Q: What does r2SCAN with HSE06 band edges give for interstitial Ru in Zn4SeS3 (space group P-43m) (an ordered alloy) (remark: a lower state may be missing)?
A: The zero-phonon transition energy for electron capture by the q = +2 defect is 1.77 eV, the E_rel (e⁻ capture at q = +2) is 0.48 eV, the average phonon energy ⟨ħω⟩ for electron trapping at a defect of charge +2 is 21 meV, the lower limit of the Huang-Rhys parameter for electron capture at q = +2 is 23.0, the classical barrier for nonradiative electron capture in the +2 charge state is 0.88 eV and the emission linewidth at 300 K for electron capture by the +2 charge state is 0.38 eV.

Task: estimate the DD-RSH-CAM result for Nb on Al's site in InAl3As4 (space group P-43m) (an ordered alloy).
Answer: zero-phonon transition energy for electron capture by the q = +1 defect 1.53 eV, E_rel (e⁻ capture at q = +1) 0.15 eV, average phonon energy ⟨ħω⟩ for electron trapping at a defect of charge +1 29 meV, lower limit of the Huang-Rhys parameter for electron capture at q = +1 5.3, classical barrier for nonradiative electron capture in the +1 charge state 3.09 eV and emission maximum assuming radiative electron capture by a center of charge +1 1.38 eV

Task: estimate the DD-RSH-CAM result for the Pd interstitial in Al2SbAs (space group No. 115) (ordered phase of the alloy) (remark: a lower state may be missing; this method missed its lab check on levels).
Answer: zero-phonon transition energy for electron capture by the q = +1 defect 1.12 eV

Task: estimate the r2SCAN with HSE06 band edges result for Zr-site Co in Pb2ZrTiO6 (space group No. 160) (remark: this method missed its lab check on levels).
Answer: zero-phonon transition energy for electron capture by the q = 0 defect 2.93 eV, E_rel (e⁻ capture at q = 0) 0.61 eV, average phonon energy ⟨ħω⟩ for electron trapping at a defect of charge 0 64 meV, lower limit of the Huang-Rhys parameter for electron capture at q = 0 9.4, classical barrier for nonradiative electron capture in the 0 charge state 2.23 eV and emission linewidth at 300 K for electron capture by the 0 charge state 0.51 eV